First-principles data

* amorphous InGaZnO4 (cooled at 270 K/ps), O atom (bonded to 1 In and 3 Zn at 2.01 to 2.19 Å), defect-free, quenched sample 5: r2SCAN with semicore states (remark: such values missed their lab check; a learned potential made the glass) quadrupole coupling C_Q of ¹⁷O -2.15 MHz